Calculations on the germanium–carbon complex (Ge<sub>Si</sub>–C<sub>i</sub>) in Si (charge +1, Cs symmetry, atom: the defect's C, with 3 Si as neighbours) with r²SCAN yield a single-atom (Einstein) wavenumber (stiffest axis, with all other atoms held) of 788 cm-1, a single-atom (Einstein) wavenumber (middle axis, with all other atoms held) of 759 cm-1 and a single-atom (Einstein) wavenumber (softest axis, with all other atoms held) of 294 cm-1.